crystal & symmetry & system & method & result \\
\hline
RuCs4O5 & C2 & 99Ru Mössbauer spectrum & r2SCAN & δ(Ru) relative to metallic Ru 0.36 mm/s; Ru Mössbauer quadrupole coupling constant e²qQ -2.00 mm/s; zz component of the Ru electric-field-gradient tensor in its principal axis system -25.8 ×10²¹ V/m²; electric field gradient asymmetry η at the ruthenium nucleus 0.13 \\
Ru2SrGe3 & Cmcm & 99Ru Mössbauer spectrum & r2SCAN & δ(Ru) relative to metallic Ru -0.52 mm/s; Ru Mössbauer quadrupole coupling constant e²qQ -0.39 mm/s; zz component of the Ru electric-field-gradient tensor in its principal axis system -5.00 ×10²¹ V/m²; electric field gradient asymmetry η at the ruthenium nucleus 0.75 \\
RuMn3La4Si4 & P-4m2 & 99Ru Mössbauer spectrum & r2SCAN & δ(Ru) relative to metallic Ru -0.25 mm/s; Ru Mössbauer quadrupole coupling constant e²qQ -0.03 mm/s; zz component of the Ru electric-field-gradient tensor in its principal axis system -0.43 ×10²¹ V/m²; electric field gradient asymmetry η at the ruthenium nucleus 0.00 \\
OsRuTiSi & F-43m & 99Ru Mössbauer spectrum & r2SCAN & δ(Ru) relative to metallic Ru -0.40 mm/s; Ru Mössbauer quadrupole coupling constant e²qQ 0.00 mm/s \\
SnRuMnCr & F-43m & 99Ru Mössbauer spectrum & r2SCAN & δ(Ru) relative to metallic Ru -0.52 mm/s; Ru Mössbauer quadrupole coupling constant e²qQ 0.00 mm/s \\
RuCoTaSc & P4mm & 99Ru Mössbauer spectrum & r2SCAN & δ(Ru) relative to metallic Ru 0.01 mm/s; Ru Mössbauer quadrupole coupling constant e²qQ 0.13 mm/s; zz component of the Ru electric-field-gradient tensor in its principal axis system 1.62 ×10²¹ V/m²; electric field gradient asymmetry η at the ruthenium nucleus 0.00 \\
Zn3RuSr & C2/m & 99Ru Mössbauer spectrum & r2SCAN & δ(Ru) relative to metallic Ru -0.39 mm/s; Ru Mössbauer quadrupole coupling constant e²qQ 0.30 mm/s; zz component of the Ru electric-field-gradient tensor in its principal axis system 3.81 ×10²¹ V/m²; electric field gradient asymmetry η at the ruthenium nucleus 0.81 \\
RuZr6N4 & Cmcm & 99Ru Mössbauer spectrum & r2SCAN & δ(Ru) relative to metallic Ru 0.20 mm/s; Ru Mössbauer quadrupole coupling constant e²qQ -0.85 mm/s; zz component of the Ru electric-field-gradient tensor in its principal axis system -11.0 ×10²¹ V/m²; electric field gradient asymmetry η at the ruthenium nucleus 0.70 \\
RuAgCaF6 & P42nm & 99Ru Mössbauer spectrum & r2SCAN & δ(Ru) relative to metallic Ru -0.78 mm/s; Ru Mössbauer quadrupole coupling constant e²qQ -1.41 mm/s; zz component of the Ru electric-field-gradient tensor in its principal axis system -18.3 ×10²¹ V/m²; electric field gradient asymmetry η at the ruthenium nucleus 0.06 \\
Ru2Ca2Si2C & C2/m & 99Ru Mössbauer spectrum & r2SCAN & δ(Ru) relative to metallic Ru -0.07 mm/s; Ru Mössbauer quadrupole coupling constant e²qQ 0.12 mm/s; zz component of the Ru electric-field-gradient tensor in its principal axis system 1.59 ×10²¹ V/m²; electric field gradient asymmetry η at the ruthenium nucleus 0.77 \\
Ru2PuSiC & Cmcm & 99Ru Mössbauer spectrum & r2SCAN & δ(Ru) relative to metallic Ru -0.10 mm/s; Ru Mössbauer quadrupole coupling constant e²qQ -0.48 mm/s; zz component of the Ru electric-field-gradient tensor in its principal axis system -6.18 ×10²¹ V/m² \\
MgRuSb & P4/nmm & 99Ru Mössbauer spectrum & r2SCAN & δ(Ru) relative to metallic Ru -0.62 mm/s; Ru Mössbauer quadrupole coupling constant e²qQ 0.06 mm/s; zz component of the Ru electric-field-gradient tensor in its principal axis system 0.79 ×10²¹ V/m²; electric field gradient asymmetry η at the ruthenium nucleus 0.00 \\
RuMnNb6 & I4/mmm & 99Ru Mössbauer spectrum & r2SCAN & δ(Ru) relative to metallic Ru 0.15 mm/s; Ru Mössbauer quadrupole coupling constant e²qQ -0.52 mm/s; zz component of the Ru electric-field-gradient tensor in its principal axis system -6.77 ×10²¹ V/m²; electric field gradient asymmetry η at the ruthenium nucleus 0.00 \\
La2RuAl & P63cm & 99Ru Mössbauer spectrum & r2SCAN & δ(Ru) relative to metallic Ru -0.17 mm/s; Ru Mössbauer quadrupole coupling constant e²qQ 1.72 mm/s; zz component of the Ru electric-field-gradient tensor in its principal axis system 22.2 ×10²¹ V/m²; electric field gradient asymmetry η at the ruthenium nucleus 0.12 \\
Ba3YbRuIrO9 & P63mc & 99Ru Mössbauer spectrum & r2SCAN & δ(Ru) relative to metallic Ru 0.01 mm/s; Ru Mössbauer quadrupole coupling constant e²qQ 0.19 mm/s; zz component of the Ru electric-field-gradient tensor in its principal axis system 2.42 ×10²¹ V/m²; electric field gradient asymmetry η at the ruthenium nucleus 0.54 \\
RuRhP & F-43m & 99Ru Mössbauer spectrum & r2SCAN & δ(Ru) relative to metallic Ru -0.51 mm/s; Ru Mössbauer quadrupole coupling constant e²qQ 0.00 mm/s \\
MnFe2Ru & I4/mmm & 99Ru Mössbauer spectrum & r2SCAN & δ(Ru) relative to metallic Ru -0.02 mm/s; Ru Mössbauer quadrupole coupling constant e²qQ -0.47 mm/s; zz component of the Ru electric-field-gradient tensor in its principal axis system -6.07 ×10²¹ V/m²; electric field gradient asymmetry η at the ruthenium nucleus 0.00 \\
Sc3FeRu2 & P4/mmm & 99Ru Mössbauer spectrum & r2SCAN & δ(Ru) relative to metallic Ru -0.12 mm/s; Ru Mössbauer quadrupole coupling constant e²qQ -0.11 mm/s; zz component of the Ru electric-field-gradient tensor in its principal axis system -1.37 ×10²¹ V/m²; electric field gradient asymmetry η at the ruthenium nucleus 0.00 \\
Ti2Ru & I4/mmm & 99Ru Mössbauer spectrum & r2SCAN & δ(Ru) relative to metallic Ru 0.06 mm/s; Ru Mössbauer quadrupole coupling constant e²qQ -0.04 mm/s; zz component of the Ru electric-field-gradient tensor in its principal axis system -0.46 ×10²¹ V/m²; electric field gradient asymmetry η at the ruthenium nucleus 0.00 \\
Al2GaRu2NiHf3 & Amm2 & 99Ru Mössbauer spectrum & r2SCAN & δ(Ru) relative to metallic Ru 0.07 mm/s; Ru Mössbauer quadrupole coupling constant e²qQ 0.60 mm/s; zz component of the Ru electric-field-gradient tensor in its principal axis system 7.71 ×10²¹ V/m²; electric field gradient asymmetry η at the ruthenium nucleus 0.21 \\
PtRuLa3 & Pnma & 99Ru Mössbauer spectrum & r2SCAN & δ(Ru) relative to metallic Ru 0.02 mm/s; Ru Mössbauer quadrupole coupling constant e²qQ -0.69 mm/s; zz component of the Ru electric-field-gradient tensor in its principal axis system -8.97 ×10²¹ V/m²; electric field gradient asymmetry η at the ruthenium nucleus 0.94 \\
YRuCu & Imma & 99Ru Mössbauer spectrum & r2SCAN & δ(Ru) relative to metallic Ru 0.05 mm/s; Ru Mössbauer quadrupole coupling constant e²qQ -0.35 mm/s; zz component of the Ru electric-field-gradient tensor in its principal axis system -4.53 ×10²¹ V/m²; electric field gradient asymmetry η at the ruthenium nucleus 0.38 \\
Al2PtRu & Fm-3m & 99Ru Mössbauer spectrum & r2SCAN & δ(Ru) relative to metallic Ru -0.56 mm/s; Ru Mössbauer quadrupole coupling constant e²qQ 0.00 mm/s \\
La2Ru2In3 & P-1 & 99Ru Mössbauer spectrum & r2SCAN & δ(Ru) relative to metallic Ru -0.54 mm/s; Ru Mössbauer quadrupole coupling constant e²qQ 1.19 mm/s; zz component of the Ru electric-field-gradient tensor in its principal axis system 15.3 ×10²¹ V/m²; electric field gradient asymmetry η at the ruthenium nucleus 0.19 \\
IrRuSrGe2 & I-4m2 & 99Ru Mössbauer spectrum & r2SCAN & δ(Ru) relative to metallic Ru -0.54 mm/s; Ru Mössbauer quadrupole coupling constant e²qQ 0.14 mm/s; zz component of the Ru electric-field-gradient tensor in its principal axis system 1.79 ×10²¹ V/m²; electric field gradient asymmetry η at the ruthenium nucleus 0.00 \\
Ru2YSrSi2 & P4mm & 99Ru Mössbauer spectrum & r2SCAN & δ(Ru) relative to metallic Ru -0.29 mm/s; Ru Mössbauer quadrupole coupling constant e²qQ 0.65 mm/s; zz component of the Ru electric-field-gradient tensor in its principal axis system 8.34 ×10²¹ V/m²; electric field gradient asymmetry η at the ruthenium nucleus 0.20 \\
RuScLa & P4/nmm & 99Ru Mössbauer spectrum & r2SCAN & δ(Ru) relative to metallic Ru 0.13 mm/s; Ru Mössbauer quadrupole coupling constant e²qQ 1.21 mm/s; zz component of the Ru electric-field-gradient tensor in its principal axis system 15.6 ×10²¹ V/m²; electric field gradient asymmetry η at the ruthenium nucleus 0.00 \\
PtRh2Ru & R-3m & 99Ru Mössbauer spectrum & r2SCAN & δ(Ru) relative to metallic Ru 0.00 mm/s; Ru Mössbauer quadrupole coupling constant e²qQ 0.12 mm/s; zz component of the Ru electric-field-gradient tensor in its principal axis system 1.53 ×10²¹ V/m²; electric field gradient asymmetry η at the ruthenium nucleus 0.00 \\
AlRu2La2 & Immm & 99Ru Mössbauer spectrum & r2SCAN & δ(Ru) relative to metallic Ru -0.04 mm/s; Ru Mössbauer quadrupole coupling constant e²qQ -1.00 mm/s; zz component of the Ru electric-field-gradient tensor in its principal axis system -12.9 ×10²¹ V/m²; electric field gradient asymmetry η at the ruthenium nucleus 0.55 \\
CaNiRuB2 & I-4m2 & 99Ru Mössbauer spectrum & r2SCAN & δ(Ru) relative to metallic Ru 0.03 mm/s; Ru Mössbauer quadrupole coupling constant e²qQ 0.72 mm/s; zz component of the Ru electric-field-gradient tensor in its principal axis system 9.33 ×10²¹ V/m²; electric field gradient asymmetry η at the ruthenium nucleus 0.00 \\
CrRu4Ga3 & I4/mmm & 99Ru Mössbauer spectrum & r2SCAN & δ(Ru) relative to metallic Ru -0.46 mm/s; Ru Mössbauer quadrupole coupling constant e²qQ -0.07 mm/s; zz component of the Ru electric-field-gradient tensor in its principal axis system -0.88 ×10²¹ V/m²; electric field gradient asymmetry η at the ruthenium nucleus 0.01 \\
Gd6RuCl10 & P-1 & 99Ru Mössbauer spectrum & r2SCAN+rVV10 & δ(Ru) relative to metallic Ru 0.66 mm/s; Ru Mössbauer quadrupole coupling constant e²qQ -1.53 mm/s; zz component of the Ru electric-field-gradient tensor in its principal axis system -19.8 ×10²¹ V/m²; electric field gradient asymmetry η at the ruthenium nucleus 0.18 \\